Simulation summary

Task: estimate the r2SCAN result for Hf6NS (space group R-3).
Answer: worst-axis ρ$_{0λ}$ 37.3 ×10⁻¹⁶ Ω m²

Task: estimate the r2SCAN result for Al5 Fe4 Zn1 (space group Pmmm).
Answer: average volume of iron atoms by Bader partitioning 18.0 Å^3, average volume of zinc atoms by Bader partitioning 16.3 Å^3 and average volume of aluminum atoms by Bader partitioning 8.2 Å^3